Computed values

PBEsol+DMFT predicts that the rubidium potassium palladium chloride Rb2KPdCl6 (I4/m) has a maximum long-time d-shell magnetic moment in the paramagnetic phase of 0.655 μB and a max. instantaneous d moment of 1.138 μB.

PBEsol+DMFT predicts that the cadmium mercury manganese oxide CdHg2Mn2O5 (R3m) has a maximum long-time d-shell magnetic moment in the paramagnetic phase of 4.796 μB and a max. instantaneous d moment of 4.816 μB.